Computed values

Formula  Symmetry  Case  experiment  Functional  Remark  Result
In3AlAs4  P-43m  interstitial Cl, an ordered alloy  -  G₀W₀@r²SCAN + r²SCAN+rVV10 relaxation energies  a lower state may be missing; spin-orbit coupling matters here, and is left out; not converged with the cell's size; not checked against measurements  (+1/-1) level relative to the valence band maximum 0.89 eV
diamond cubic Si  Fd-3m  In on Si's site  Si (Fd-3m): defect level above the valence band 0.16 eV (for In, 300 K, acceptor); Si (diamond, Fd-3m): defect level above the valence band 0.16 eV (for In, acceptor)  r²SCAN with HSE06 band edges  this method missed its lab check  acceptor ionization energy (0/-1) 0.23 eV; (0/-1) level's depth below the conduction band minimum 0.91 eV
hafnon (HfSiO₄)  -  point defect Ruᵢ  -  G₀W₀@r²SCAN + r²SCAN relaxation energies  a lower state may be missing; less sure for a partly filled d or f shell; an unsure finite-size correction; the host's gap may be too narrow; not converged with the cell's size; not checked against measurements  (+3/+2) level relative to the valence band maximum 2.15 eV
monoclinic scandium aluminum nitride ScAl₇N₈  Cm, No. 8  point defect Siᵢ, ordered alloy  -  G₀W₀@r²SCAN + r²SCAN relaxation energies  a lower state may be missing; not converged with the cell's size; the host's gap may be too narrow; not checked against measurements  (-1/-2) level relative to the valence band maximum 4.50 eV
beta-Si₃N₄  -  point defect Rh(Si), spin magnetic moments of 2 and 3 μB in charge states -1 and -2, respectively  -  HISS  this method missed its lab check  (-1/-2) level relative to the valence band maximum 3.54 eV; (-1/-2) level's depth below the conduction band minimum 3.08 eV
an adatom of F on free-standing monolayer SnO  -  -  -  r²SCAN+rVV10  one charge is never the lowest in HSE06 (negative U); such values missed their lab check  (+1/0) level relative to the valence band maximum 1.33 eV; donor ionization energy (+1/0) 2.08 eV; vacuum-aligned ε(+1/0) -4.52 eV; acceptor ionization energy (0/-1) 0.90 eV; (0/-1) level's depth below the conduction band minimum 2.51 eV; vacuum-aligned ε(0/-1) -4.95 eV
zinc-blende CdS  F-43m  P on Cd's site  -  r²SCAN with HSE06 band edges  an unsure finite-size correction  (+3/+1) level relative to the valence band maximum 0.89 eV; (+3/+1) level's depth below the conduction band minimum 1.22 eV
an adatom of Ti on free-standing monolayer 1T-ZrS2  -  -  -  rev-vdW-DF2  such values missed their lab check  (+2/+1) level relative to the valence band maximum 0.35 eV; (+2/+1) level's depth below the conduction band minimum 0.79 eV; vacuum-aligned ε(+2/+1) -6.24 eV; (+1/0) level relative to the valence band maximum 0.81 eV; donor ionization energy (+1/0) 0.33 eV; vacuum-aligned ε(+1/0) -5.78 eV
Al adatom on a freestanding InSe monolayer  -  -  -  HSE06 hybrid DFT  the defect holds the carrier little better than the perfect sheet does; such values missed their lab check  (+2/+1) level relative to the valence band maximum -0.26 eV; (+2/+1) level's depth below the conduction band minimum 2.53 eV; vacuum-aligned ε(+2/+1) -6.70 eV
tetragonal GeO₂  -  point defect Na(Ge)  -  DD-RSH-CAM  the host's gap may be too wide  (-1/-2) level relative to the valence band maximum 2.41 eV; (-1/-2) level's depth below the conduction band minimum 2.83 eV; (-2/-3) level relative to the valence band maximum 2.67 eV; (-2/-3) level's depth below the conduction band minimum 2.57 eV
Co on Mo's site in free-standing monolayer 2H-MoS2  -  -  -  r²SCAN+rVV10  such values missed their lab check  (+2/+1) level relative to the valence band maximum -0.61 eV; (+2/+1) level's depth below the conduction band minimum 2.37 eV; vacuum-aligned ε(+2/+1) -6.77 eV; (+1/0) level relative to the valence band maximum 0.26 eV; donor ionization energy (+1/0) 1.51 eV; vacuum-aligned ε(+1/0) -5.90 eV
aluminum nitride AlN  -  point defect Moᵢ  -  DD-RSH-CAM  a lower state may be missing; less sure for a partly filled d or f shell; the guest may have taken a host atom's site; this method missed its lab check  (+4/+3) level relative to the valence band maximum 0.98 eV; (+4/+3) level's depth below the conduction band minimum 5.41 eV
3C-SiC  F-43m  Mo on Si's site, in its lowest form at each charge  -  HSE06 hybrid DFT  not checked against measurements  (+1/0) level relative to the valence band maximum 1.27 eV; pressure coefficient of ε(+1/0) − E_V 10 meV/GPa; ∂(E_CBM − ε(+1/0))/∂P -13 meV/GPa
vacant Pt site in free-standing monolayer 1T-PtSe₂  -  -  -  rev-vdW-DF2  depends on the cell's size; such values missed their lab check  (+1/0) level relative to the valence band maximum 0.14 eV; donor ionization energy (+1/0) 1.16 eV; vacuum-aligned ε(+1/0) -5.72 eV
adsorbed F atom on an isolated single layer of 2D arsenic in the buckled honeycomb phase  -  -  -  HSE06 hybrid DFT  depends on the cell's size; such values missed their lab check  (+1/0) level relative to the valence band maximum 0.74 eV; donor ionization energy (+1/0) 1.53 eV; vacuum-aligned ε(+1/0) -5.12 eV
baddeleyite-type HfO₂  -  In(Hf)-V(O) complex, O site with Hf coordination number 3 and average bond distance 2.08 Å, supercell moment 1 μB for charge 0, 0 μB for charge -1  -  r2SCAN meta-GGA  one charge is never the lowest (negative U); this method missed its lab check  acceptor ionization energy (0/-1) 2.54 eV; (0/-1) level's depth below the conduction band minimum 2.05 eV
monoclinic ZrO₂  -  point defect V(O), O site in a shell of 4 Zr, mean radius 2.21 Å, charge states +1 and 0 with net moments of 1 μB and 0 μB respectively, the +1 state being metastable  -  HSE06 hybrid DFT  -  (+1/0) level relative to the valence band maximum 3.69 eV; donor ionization energy (+1/0) 1.60 eV
α-Al2O3  R-3c  Si on Al's site next to a vacancy of Al, in its lowest form at each charge  -  DD-r²SCAN  not checked against measurements  (-1/-2) level relative to the valence band maximum 2.67 eV; pressure coefficient of ε(-1/-2) − E_V 4 meV/GPa; ∂(E_CBM − ε(-1/-2))/∂P 46 meV/GPa
α-GeTe  -  point defect Si(Te)  -  HSE06 + a hydrogenic model with r²SCAN's band mass  spin-orbit coupling matters here, and is left out; this method missed its lab check  acceptor ionization energy (0/-1) 0.00 eV; (0/-1) level's depth below the conduction band minimum 0.73 eV; (-1/-2) level relative to the valence band maximum 0.00 eV; (-1/-2) level's depth below the conduction band minimum 0.73 eV
tungstenite (WS₂)  P6₃/mmc, No. 194  point defect Sc(W)  -  G₀W₀@r²SCAN + r²SCAN+rVV10 relaxation energies  less sure for a partly filled d or f shell; a doubtful quasiparticle; not converged with the cell's size; not checked against measurements  acceptor ionization energy (0/-1) 0.18 eV
gallium arsenide GaAs  -  point defect Sn(Ga)  GaAs (F-43m): defect level below the conduction band 0.006 eV (for Sn, simple donor); GaAs (zincblende, F-43m): defect level below the conduction band 0.006 eV (for Sn, donor)  DD-RSH-CAM + a hydrogenic model with r²SCAN's band mass  spin-orbit coupling matters here, and is left out; this method missed its lab check  (+1/0) level relative to the valence band maximum 1.57 eV; donor ionization energy (+1/0) 0.00 eV
free-standing ML β-ZrNCl containing one Zr_N point defect  -  -  -  dielectric-dependent range-separated hybrid r²SCAN  the same atoms are lower as another defect; such values missed their lab check  (+2/+1) level relative to the valence band maximum 2.07 eV; (+2/+1) level's depth below the conduction band minimum 1.81 eV; vacuum-aligned ε(+2/+1) -5.90 eV
one excess Ru atom in hydrogenated a-SiCN at 39 at.% H  -  averaged over cells with only the lowest-energy site of each counted  -  PBEsol on r²SCAN geometries  not checked against measurements; the glass is a bond-switching model  (+2/+1) level relative to the valence band maximum 0.56 eV; (+1/0) level relative to the valence band maximum 0.62 eV
bixbyite In₂O₃  -  Fᵢ-Hᵢ complex, charge-state-specific ground-state geometry  -  DD-r²SCAN  not checked against measurements  (+1/0) level relative to the valence band maximum 0.75 eV; pressure coefficient of ε(+1/0) − E_V -8 meV/GPa; ∂(E_CBM − ε(+1/0))/∂P 44 meV/GPa